Calculated properties

crystal, case, theory, remark, peak cross-section of the O K-edge absorption (1st of 4 peaks) [Mb], peak cross-section of the O K-edge absorption (2nd of 4 peaks) [Mb], peak cross-section of the O K-edge absorption (3rd of 4 peaks) [Mb], peak cross-section of the O K-edge absorption (4th of 4 peaks) [Mb]
InGaZnO₄ in the amorphous phase, "O atom (neighbours In at 2.11 Å (which has 5 O), In at 2.12 Å (5 O), In at 2.13 Å (5 O); 2.81 Å from the defect) at an O vacancy (charge 0; the missing O was bonded to 1 In, 1 Ga and 1 Zn; nearest metals Ga at 1.7 Å, Zn at 1.8 Å, In at 2.4 Å, Zn at 3.2 Å and In at 3.4 Å), 1 eV broadening, energy scale calibrated to ZnO's measured peak", r2SCAN with a full core hole, not checked against measurements; a learned potential made the glass, 1.30, 0.53, 0.56, 0.49